DFT results

[rev-vdW-DF2 on r2SCAN+rVV10 geometries] one H2 molecule on free-standing graphene with a divacancy whose 4 rim atoms each carry one H (remark: r2SCAN+rVV10 missed its lab check on the few such cases measured; partly strain, at r2SCAN+rVV10's lattice constant): potential energy at the permeation saddle point relative to infinite gas–sheet separation = 2.46 eV, permeation barrier height E(TS) − E(physisorbed) = 2.52 eV
[r2SCAN+rVV10] H₂ (one molecule) on pristine free-standing single-layer 1H-MoS₂ (remark: r2SCAN+rVV10 missed its lab check on the few such cases measured; the gas bonds to the opening on its way, and may stay there; the molecule splits and forms again on the way): potential energy at the permeation saddle point relative to infinite gas–sheet separation = 4.31 eV
[RPBE-D3(0) on r2SCAN+rVV10 geometries] one He atom on free-standing monolayer h-BN with a divacancy (remark: r2SCAN+rVV10 missed its lab check on the few such cases measured; partly strain, at r2SCAN+rVV10's lattice constant): potential energy at the permeation saddle point relative to infinite gas–sheet separation = 2.02 eV, permeation barrier height E(TS) − E(physisorbed) = 2.04 eV